scheelite holmium orthoarsenate
functional: hybrid DFT (HSE06)
remark: 4f levels left out
calculated minimum direct band gap: 6.10 eV
calculated band gap with SOC: 6.09 eV

Rh4Ir2In3SbS4 (space group P2)
functional: hybrid DFT (HSE06)
calculated minimum direct band gap: 0.80 eV
calculated band gap with SOC: 0.29 eV
mass density: 9.32 g/cc
decomposition energy ΔEd (compound minus competing phases): 24 meV/atom